| Crystal | Symmetry | System | Method | Remark | Result |
|---|---|---|---|---|---|
| CH₃NCH surface species on NiSi(010) with Ni and Si in the outermost layer (axis lengths b < a < c) | - | - | RPBE//rev-vdW-DF2 | the same calculation in rev-vdW-DF2 missed its lab check | formation energy w.r.t. CH₄(g) + NH₃(g) + H₂(g) 2.36 eV |
| Al-Re compound Al₆Re | Cmcm | nitrogen interstitial (Nᵢ) | GGA-PBEsol | not checked against measurements | formation energy above that of the most favorable N site, at the Al-rich extreme where the formation energy of a native defect falls to zero 0.12 eV; formation energy above that of the most favorable N site, at the Re-rich extreme where the formation energy of a native defect falls to zero 0.00 eV; formation energy above that of the most favorable N site, for chemical potentials at the middle of their allowed range 0.00 eV |
| gas-phase dissociative ionization e⁻ + HfCl3(NMe2) → HfCl3⁺ + NMe2 + 2 e⁻ | - | - | r²SCAN-D4//ωB97X-D3(BJ) | not checked against measurements | minimum energy thermochemically required for the reaction at 0 K 11.80 eV |
| dissociation of an isolated NiI₂ molecule into NiI and I⁻ upon capture of a free electron | - | - | CCSD(T)//ωB97X-D3(BJ) | not checked against measurements | minimum energy thermochemically required for the reaction at 0 K -0.56 eV |
| excess oxygen atom in a-W₂C | - | mean of the model structures | r²SCAN on a learned potential's geometries | a learned potential made the glass; too high, as those sites weren't relaxed in DFT | median energy of its other sites above the most stable 2.31 eV |
| a-InGaZnO (In:Ga:Zn = 3:2:1) | - | In atom (with a share of the trapped electrons; neighbours O at 2.11, 2.14, 2.28 and 2.57 Å; nearest metal In at 2.87 Å; 2.08 Å from the defect) at an O vacancy (charge 0; the missing O was bonded to 2 In and 2 Ga; nearest metals In at 2.1 Å, In at 2.1 Å, Ga at 2.1 Å, Ga at 2.4 Å and In at 3.5 Å) | r²SCAN | a learned potential made the glass | change in atomic-sphere s occupancy Δn_s (same atom, with the defect minus without) 0.11 |
| the gas-phase dissociative electron attachment e⁻ + SiHCl2 → SiCl2⁻ + H | - | - | PBE0-D3(BJ)//ωB97X-D3(BJ) | not checked against measurements | minimum energy thermochemically required for the reaction at 0 K 0.76 eV |
| α-quartz SiO₂ | - | substitutional silver on the silicon site (Ag_Si), ground-state structure at each charge state q | HSE | not checked against measurements | relaxation volume for q = -2, E_F at the VBM 22.9 Å3; V_rel (q = -2, E_F = CBM) -10.8 Å3 |
| Si | Fd3̄m | cleavage through a sheet of Ti on Si sites in the (111) plane, Γ_Ti = 1.95 nm⁻² (1 per 4 primitive 2D cells), cell charge q = 0, cleaved between atomic planes spaced by 2.36 Å | r²SCAN | - | rigid decohesion energy at an opening of 2.2 Å 2.896 J/m^2; decohesion energy for complete rigid separation 3.054 J/m^2 |
| Al(N(CH3)3) adsorbed on Al-terminated γ-TiAl(110) | - | - | rev-vdW-DF2 | - | shortest interfacial Al–Ti bond, adsorbate Al to surface Ti 2.54 Å; nearest-neighbor distance from adsorbate Al to surface Al 2.60 Å; Al-N bond length of the adsorbed species 2.06 Å; C-N bond length of the adsorbed species 1.49 Å |
| gas-phase electron-impact dissociative ionization Be(OH)₂ + e⁻ → OH⁺ + Be(OH) + 2e⁻ | - | - | B2GP-PLYP-D3(BJ)//ωB97X-D3(BJ) | not checked against measurements | minimum energy thermochemically required for the reaction at 0 K 18.77 eV |
| monoclinic HfO2(001) on amorphous SiO2 | - | added Hf atom (bonded to 6 O at 1.96 to 2.55 Å; 1.0 Å into the amorphous SiO2 from the interface) at interstitial Hf (charge +2; 1.0 Å into the amorphous SiO2 from the interface) in a stack | HSE | one small model of the interface; includes a wider rearrangement of the stack; atoms move off their sites | IAO atomic charge of hafnium in the electronic ground state 1.61 e |
| HF₂⁻ attack on Si(OSiH₃)(SiH₃)₂–H (molecular model of native silicon oxide) in water with rupture of the Si–H bond | - | 3 additional explicit water molecules, 1 M etchant, associative mechanism | ωB97M-V/C-PCM//B3LYP-D4 | this method missed its lab check; no saddle was found, so a constrained structure stands in for it | Gibbs free energy change at 25 °C from the separated reactants to transition state 1 (Si-F bond-forming step) 91.9 kJ mol⁻¹ |
| aqueous cleavage of the Ge-Ge bond of Ge(OH)2-Ge on an edge of a ten-atom cage cut from germanium and capped with H, as on a (100) face (a cluster model of germanium) by HF | - | 3 additional explicit water molecules, 1 M etchant, associative mechanism | ωB97M-V/SMD//B3LYP-D4 | this method missed its lab check; the change with temperature is unreliable; ωB97M-V's barriers for Ge and SiGe are far above those from measured etch rates | activation free energy at 80 °C (largest rise from the reactants or any earlier minimum) 132.6 kJ mol⁻¹; per-bond log10 TST rate (rate in s⁻¹) for 1 M etchant at T = 80 °C -6.7 |
| V_O + N near the interface of a-Al₂O₃ on bixbyite In₂O₃(001) | - | 1.2 Å from interface 1 on the amorphous Al₂O₃ side | HSE | one site in one model; this method missed its lab check | isotropic hyperfine coupling constant A_iso of the 14N nucleus with the most spin density, charge state 0 22.0 MHz |
| amorphous In-Ga-Zn oxide (In:Ga:Zn = 1:4:1) | - | O atom (neighbours Ga at 1.93 Å (which has 5 O), Ga at 1.96 Å (3 O), In at 2.19 Å (5 O); 2.74 Å from the defect) at an O vacancy holding two H (charge +1; as H2; the missing O was bonded to 3 Ga; nearest metals Ga at 1.9 Å, Ga at 2.4 Å, Ga at 2.8 Å, Ga at 3.0 Å and Ga at 3.2 Å) | HSE06 on r²SCAN geometries | a learned potential made the glass; this form is never the stable one in HSE06 | integrated s spin density within the atom's PAW sphere 0.008 electrons; l = 1 projected spin population in the atom's PAW augmentation sphere 0.047 electrons |
| amorphous In-Zn oxide (In:Zn = 2:1) | - | O atom (bonded to 3 In and 1 Zn; 3.53 Å from the defect) at interstitial H (charge -1; as a hydroxyl; nearest metals In at 2.5 Å, In at 2.8 Å, In at 2.8 Å, In at 3.1 Å and In at 3.4 Å) | r²SCAN | such values missed their lab check; a learned potential made the glass; metals trap two of the electrons, and in HSE06 such forms are almost never as stable as charge +1; includes a lasting rearrangement of the glass; the sign means little, as η is near 1 | ¹⁷O quadrupole coupling C_Q (eQV_zz/h) 1.62 MHz; electric-field-gradient (EFG) asymmetry η 0.99 |
| bare Mo(110) | - | reaction Ru(tmm)(CO)3 → Ru(tmm)(CO)2* + CO* (Ru(tmm)(CO)3 = tricarbonyl(trimethylenemethane)ruthenium) at a full inhibitor layer of butanethiol (bound by BuSH → C4H9S* + ½ H2; 5.9 per nm²), 1.54 nm² cell | optB88-vdW//r²SCAN+rVV10 | not checked against measurements; from a constrained structure, not a true saddle; the inhibitors move aside, over an unknown barrier | ΔE‡ relative to the separated reactants 3.45 eV; reaction barrier from the adsorbed state 3.93 eV; ΔE_TS, inhibited minus uninhibited surface, each at its best site 7.95 eV |
| orthorhombic (Pca2_1) Hf₀.₅Zr₀.₅O₂(111) ferroelectric capacitor with Ru(0001) electrodes at zero bias | - | 6 cation planes thick, ordered alloy, hcp Ru strained to fit the film, abrupt single-domain model, polarization counted from cubic fluorite, polarized from bottom to top, with one added H atom just under cation plane 3 from the bottom (by its place in the cubic fluorite), one per 45 Å², neutral cell | RPBE on r²SCAN+rVV10 geometries | not checked against measurements | formation energy of the added H (relative to H2 at 0 K, uncorrected) 1.12 eV |
| Cu(100) with 3.9 Br/nm² on the terrace | - | etch step *CuBr + *Br → CuBr2(g) (the Cu is an adatom, and takes Br from the terrace), 1.01 nm^2 surface supercell | r²SCAN+rVV10 | not checked against measurements; the open-shell product is less sure | reaction energy including product desorption 3.82 eV; desorption energy (E_des) of the gas-phase product 3.91 eV |
| CoSi2 | Fm-3m | free-standing 0.87 nm diameter [110] nanowire, 18 atoms per repeat, as Co6Si12 | RPBE on rescaled r²SCAN geometries | - | N(E_F) 0.405 states/(eV atom) |
| amorphous InGaZnO4 with 6.9 OH per nm² | - | surface Ga atom (bonded to 4 O; 4.6 Å below the adsorbate-free surface's top heavy atom) beside the adsorbed product of the step O-H* + O-Mg(C5H5)* → (O)2Mg* + CpH (earlier: MgCp2 binds at O-H and loses Cp as CpH), coverage 0.86 per nm² | r²SCAN on r²SCAN+rVV10 geometries | one small patch, and a learned potential made the glass; the surface is metastable, as it has a lower form; the product may have lower forms | ground-state partial charge on Ga from Bader analysis 1.88 e; Bader charge on core-ionised Ga, counting the hole's positive charge 2.23 e |
| bare RuAl(110) | - | I atom (bonded to Hf, and to Al and 2 Ru of the surface; one of 2 alike) of intact adsorbed HfI4, coverage 1.00 per nm² | r²SCAN+rVV10 | partly dissociated, with a bond stretched by over 18% | bond length d(I-Hf) 3.28 Å; r(I_ads–Al_surf) 2.84 Å; minimum adsorbate–substrate bond length d(I–Ru) 2.92 Å; maximum I–Ru bond distance to the substrate 2.93 Å; Δz above the uppermost heavy atom of the adsorbate-free surface 2.4 Å |
| rutile-structured SnO₂(110) after surface fluorination to 9.3 F/nm² | - | reaction Sn(hfac)2* + 2 F* → Sn vacancy + SnF2(hfac)2(g) at a top Sn atom (originally bonded to 5 O and 1 F), 1.29 nm^2 surface supercell | RPBE//r²SCAN+rVV10 | not checked against measurements; a state may be metastable; crowded by its periodic images; sensitive to the slab's thickness | desorption energy (E_des) of the etch product -0.15 eV |
| amorphous Ga-Zn oxide (Ga:Zn = 5:1) | - | O atom (bonded to 3 Ga at 1.84 to 1.96 Å) (the lower in coupling of 2 such), defect-free, quenched sample 2 | HSE06 on r²SCAN geometries | such values missed their lab check; a learned potential made the glass | ¹⁷O quadrupole coupling C_Q (eQV_zz/h) 4.79 MHz |
| amorphous sp²-BN | - | one Xe atom, lowest-energy interstitial site of one cell, centre 3.12 Å from the nearest pristine host atom, shortest contact with the host Xe···B 3.16 Å | r²SCAN+rVV10 | not checked against measurements; the glass is a bond-switching model | E_sol (vs. free gas, < 0 if bound) -0.14 eV; ZPE correction to the solution energy 0.01 eV |
| amorphous MoO₃ with an OH density of 4.1 nm⁻², as a model of native Mo oxide | - | (cyclopentadienyl)tris(dimethylamido)hafnium adsorbed, simulation cell cross-section 1.46 nm² | r²SCAN+rVV10 | an electron probably moves on adsorption; one patch of a glass that a learned potential made | change in the cell's dipole moment on adsorption (positive if its positive end points outward) 2.11 e Å; adsorption-energy ZPE correction 0.10 eV; entropy of adsorption in the harmonic approximation at 250 °C and 1 bar -247 J/(mol K) |
| rutile TiO₂ with 2 N_O + 1 V_O per 16 f.u. | - | most stable of the configurations tested, unstressed, monoclinic Cm | DD-PBE0 on r²SCAN+rVV10 geometries | not checked against measurements | computed bandgap 2.9 eV |
| indium tantalum selenide (InTaSe₂) | P6̄m2 | at the r2SCAN equilibrium geometry | r²SCAN + Boltzmann transport with a constant mean free path | not checked against measurements; the lattice has imaginary phonons at 295 K in one or more functionals | orbital MR (B ⊥ I, Bλ = 100 T nm, three-axis average) 1.1 %; orbital MR (B ⊥ I, Bλ = 1000 T nm, three-axis average) 35 %; longitudinal Lorentz-force magnetoresistance Δρ/ρ_0 (three-axis mean, B × mean free path = 100 T nm) 0.37 %; longitudinal Lorentz-force magnetoresistance Δρ/ρ_0 (three-axis mean, B × mean free path = 1000 T nm) 6.8 % |
| third transition state in the aqueous cleavage of the B-O bond of BF2-OSi(OH)3 (a cluster model of borosilicate glass) by water | - | 3 further explicit waters, in pure water, associative path; at this point: B-O breaks | B3LYP-D4/C-PCM | - | B–O distance to the leaving group 2.191 Å; imaginary frequency magnitude 93 cm⁻¹ |
| Be–Sr pair (neutral atoms, isolated) | - | most stable electronic state found | scalar-relativistic r²SCAN | - | highest occupied molecular orbital (HOMO) energy at r = 0.8 Å -3.99 eV; highest occupied molecular orbital (HOMO) energy at r = 0.9 Å -3.95 eV; highest occupied molecular orbital (HOMO) energy at r = 1 Å -3.84 eV; highest occupied molecular orbital (HOMO) energy at r = 1.1 Å -3.72 eV; highest occupied molecular orbital (HOMO) energy at r = 1.2 Å -3.63 eV; highest occupied molecular orbital (HOMO) energy at r = 1.3 Å -3.59 eV |
| a-Al₂O₃ with a surface OH coverage of 7.2 per nm² | - | reaction O-[C2H6ClSi]* + MoO2Cl2 → O-MoO2Cl* + [C2H6ClSi]Cl at a full inhibitor layer of dichlorodimethylsilane (bound by SiMe2Cl2 + H* → SiC2H6Cl* + HCl; 3.6 per nm²), in-plane cell area 1.11 nm², pressure of the gas 10 Pa | transition-state theory on HSE06-D3(BJ)//r²SCAN+rVV10 | not checked against measurements; one patch of a glass that a learned potential made; the slab has a lower form; with estimated vibrations | log10 of the net turnover frequency in s⁻¹ at 250 °C, neglecting competing reactions -15.9; log10 of the net turnover frequency in s⁻¹ at 400 °C, neglecting competing reactions -12.4; log10 of the net turnover frequency in s⁻¹ at 550 °C, neglecting competing reactions -10.1 |